At the DFT (r2SCAN) level, Hf3WN6 (Ia-3) shows a theoretical band-gap energy of 1.35 eV.
According to anisotropic Eliashberg theory in r2SCAN, C₇MoSc₅Tc (Amm2, No. 38) has an anisotropic Migdal–Eliashberg critical temperature Tc calculated with r²SCAN of 0.0 K.
According to DFT (r2SCAN), the (110) Ba₉La₂O₃₆Ti₁₂ surface (Cm, No. 8) has a specific surface energy of 0.97 J m-2.
According to hybrid DFT (HSE06), O₆SiZn₄ (I-42d, No. 122) has a volume per atom of 12.2 Å³ per atom.
According to DFT (r2SCAN), MgO₄SrZn₂ (Pmn2₁, No. 31) has an E_form of -2.23 eV per atom.
At the r2SCAN+rVV10 level, germanium disulphide (C2/c, No. 15) shows a static dielectric constant ε0 of 6.3.
According to DFT (r2SCAN), Cu₂GeS₃TeZn (Cm, No. 8) has a theoretical density of 4.96 g/cm3, a decomposition energy (negative if stable) of 52 meV/atom and a cohesive energy of 3.47 eV per atom.
According to DFT (r2SCAN), the (001) ordered Sc₃Ru₄In₀.₈Ga₀.₂ surface (P1, No. 1) has a specific surface energy of 2.13 J m-2.